First-principles data

Crystal	Space group	Case	Method	Remark	Result	experiment
LaZnNTe	P63mc	-	r2SCAN	-	cell volume per atom 23.1 Å^3/atom	-
Sc5VC4F4	Pm	-	a learned potential, which relaxed it where DFT didn't	-	volume from machine-learning force field relaxation without DFT refinement 11.95 Å^3/atom; MLIP formation energy of the MLIP-relaxed structure -1.987 eV atom⁻¹; energy relative to competing phases after MLIP-only relaxation 85 meV/atom	-
YNi4P2	P42/mnm	-	r2SCAN	-	magnetic moment per atom 0.00 μB per atom	-
Mg2Ga	P-62c	-	r2SCAN	-	density ρ 3.33 g cm⁻³; energy relative to competing phases -3 meV/atom; cohesive energy (E_coh) 2.24 eV atom⁻¹; density of states at the Fermi level 0.31 per eV per atom	density = 3.25 g/cm³ (single crystal, X-ray density)
NaHSe	Cc	-	r2SCAN, from the elastic constants	-	polycrystalline P-wave velocity VP 2.58 km s⁻¹; transverse elastic wave velocity vt of the polycrystalline material 1.05 km s⁻¹; Debye temperature θD calculated from elastic constants 101 K	-
antifluorite Be2B	-	-	r2SCAN	-	density ρ 2.01 g cm⁻³; cohesive energy (E_coh) 4.54 eV atom⁻¹; density of states at the Fermi level 0.24 per eV per atom	density = 1.89 g/cm³ (cubic)
Sb4Se3	R-3m	-	PBE	-	magnetic moment per atom 0.00 μB per atom	-
EuBeSi	I41md	-	r2SCAN	-	incompressibility 68 GPa	-
K5Th2F13	Amm2	gap: HSE06, wavelength: 589, thickness: 500	an independent-particle absorption spectrum (r2SCAN, shifted to HSE06's gap)	-	calculated offset of the absorption edge above Eg 0.05 eV; index of refraction n for 589 nm light 1.49; Δn(589 nm) 0.003	-
Sr3B4O6F6	C2	-	HSE06	-	calculated band gap Eg 7.93 eV	-
U3PtP3	R3m	-	r2SCAN	-	magnetic moment per atom 1.12 μB per atom	-
LuOCl	P4/nmm	-	GW (G0W0@r2SCAN)	-	calculated band gap Eg 7.16 eV	-
KIr4ZnP4	I-4m2	-	r2SCAN	-	magnetic moment per atom 0.00 μB per atom	-
Li3MnCrO5	C2/m	-	r2SCAN+U	-	magnetic moment per atom 0.00 μB per atom	-
Pd4Au3Zn3Sn2	P-3m1	spin-restricted	r2SCAN	-	shear modulus of elasticity 14 GPa; modulus of elasticity in tension 41 GPa	-
As2O3	Fdd2	gap: HSE06, wavelength: 589, thickness: 500	r2SCAN+rVV10 with independent particles and HSE06's gap, where absorption reaches 1 per μm	by direct transitions alone, 0.30 eV above the indirect gap	threshold energy hν for an absorption coefficient of 1 per micron 5.33 eV	-
Hg3ZnBr4	C2/m	-	r2SCAN+D4	-	density ρ 7.02 g cm⁻³; energy relative to competing phases 37 meV/atom	-
Ba2ScUO6	Fm-3m	-	r2SCAN+U	the magnetic order is undecided	magnetic moment per atom 0.10 μB per atom	-
U3Os3Sb4	I-43d	no spin	r2SCAN+rVV10	-	calculated band gap Eg 0.00 eV	-
Th2Pt3Si	P4/nmm	spin-restricted	r2SCAN	-	cell volume per atom 21.0 Å^3/atom	-
BaCdGe	P63/mmc	-	PBE	-	density ρ 5.71 g cm⁻³; energy relative to competing phases -31 meV/atom; cohesive energy (E_coh) 2.61 eV atom⁻¹; density of states at the Fermi level 0.13 per eV per atom	-
Ti3Fe3N	Fd-3m	-	PBEsol	-	calculated band gap Eg 0.00 eV	-
ZrMnSn	P-62m	-	r2SCAN	-	density ρ 7.26 g cm⁻³; energy relative to competing phases -23 meV/atom; cohesive energy (E_coh) 4.49 eV atom⁻¹; density of states at the Fermi level 0.28 per eV per atom	-
MgSO3	R-3	-	vdW-DF3-opt2	-	density ρ 2.81 g cm⁻³; energy relative to competing phases 121 meV/atom	-
Rb2CuInCl6	Fm-3m	share: 35	HSE06 with 35% exact exchange	-	Eg (HSE06, α = 35%) 1.93 eV	-
Cu2AlBSe4	Pc	-	r2SCAN	-	magnetic moment per atom 0.00 μB per atom	-
Rb2FeI4	P21/m	-	r2SCAN+rVV10	-	cell volume per atom 42.3 Å^3/atom	-
YCrS3	Pnma	-	r2SCAN+rVV10	-	cell volume per atom 18.8 Å^3/atom	-
Cr2RhPt	P4/mmm	-	PBE	-	cell volume per atom 13.7 Å^3/atom	-
ReBrCl3	Immm	-	r2SCAN+rVV10	-	formation energy -0.77 eV atom⁻¹	-
CsTl2LuF6	P21/c	-	PBE	-	formation energy -2.87 eV atom⁻¹	-
AgVCl4	Imma	-	a study of an altermagnet's splitting in HSE06 (with r2SCAN+rVV10's k-mesh correction)	from a coarse k-mesh	HSE06 mean altermagnetic band splitting 0.032 eV	-